Compound  Symmetry  Case  Theory  Remark  Result
ThSn2O4  I4/mmm  -  hybrid DFT (HSE06)  -  calculated least direct gap 2.22 eV
hexagonal BaS₂  P6₃/mmc, No. 194  -  HSE06+D3  -  formation energy -1.51 eV per atom
orthorhombic Rb₂Zn₂ThSeS₄  Cmc2₁, No. 36  -  DFT (r2SCAN)  -  bulk modulus 28 GPa
monoclinic GaAl₄N₅  P2₁, No. 4  -  r2SCAN+rVV10  -  density 3.90 g/cm³; energy above competing phases 2 meV/atom; cohesive energy 5.68 eV/atom
tetragonal HfIr₅Ga₂  I4/mmm, No. 139  -  DFT (PBEsol)  -  formation energy -0.58 eV per atom
KMnSe2  I-42d  -  DFT (r2SCAN)  the magnetic order is undecided  net magnetic moment 1.00 μB per atom
hexagonal NaMg₁₅Hf₁₅CrB₆₄  P6/mmm, No. 191  -  DFT (r2SCAN)  -  density 6.72 g/cm³; energy above competing phases 44 meV/atom; cohesive energy 5.99 eV/atom; states at Fermi level 0.12 per eV per atom
orthorhombic MgSi₂O₅  Pbcn, No. 60  -  PBE0  -  calculated band gap 7.18 eV
trigonal KCa₄Hg₂TlC₁₆  P3̄m1, No. 164  -  r2SCAN+rVV10  -  mean surface energy of the equilibrium shape 0.69 J/m²; share of the equilibrium shape on its main form of face 71 %; flatness of the equilibrium shape 4.99; elongation of the equilibrium shape 1; sphericity of the equilibrium shape 0.61
monoclinic AcTh₃Ru₄  Pm, No. 6  -  DFT (r2SCAN)  -  formation energy -0.39 eV per atom
tetragonal LiCuAl₂S₄  I4̄, No. 82  -  DD-RSH-CAM with spin-orbit coupling  -  calculated excess of the least direct gap over the band gap by DD-RSH-CAM 0.00 eV
Hf3RuSi3  Cmcm  -  DFT (r2SCAN)  -  bulk modulus 181 GPa
Sr3SiO5  P4/ncc  -  r2SCAN+rVV10  -  formation energy -3.29 eV per atom
orthorhombic Ni₇GeN(001)  Pmma, No. 51  -  DFT (r2SCAN)  -  work function 4.97 eV
Cu3S4  P63/m  -  DFT (r2SCAN)  -  net magnetic moment 0.00 μB per atom
Ho5Pt4  Pnma  (021) surface  DFT (r2SCAN)  -  work function 3.33 eV